First-principles data

Within PBE0-D3(BJ)/SMD//B3LYP-D4, H2SO5-driven aqueous oxidation of Si-H in the Si(OSiH3)2(SiH3)-H model cluster of native silicon oxide (cluster + 3 explicit waters, 1 mol dm⁻³ etchant as a preassociated complex, competing non-lowest path, single-step oxidation) (remark: this method missed its lab check) is found to have a Gibbs free energy of activation ΔG‡ at 25 °C for the greatest climb from the reactants or any previously reached minimum of 116.7 kJ mol⁻¹.
Within ωB97M-V/SMD//B3LYP-D4, the aqueous cleavage of the Ge-H bond of GeH3-H by F⁻ with NH4⁺ (3 further explicit waters, etchant at 1 mol/L, its parts already together, direct path with no adduct) (remark: this method missed its lab check; ωB97M-V's barriers for Ge and SiGe are far above those from measured etch rates) is found to have a Gibbs free energy of activation ΔG‡ at 25 °C for the greatest climb from the reactants or any previously reached minimum of 148.7 kJ mol⁻¹ and a log10 of the per-bond transition state theory rate in s⁻¹ at 25 °C with 1 M preformed etchant complex of -13.3.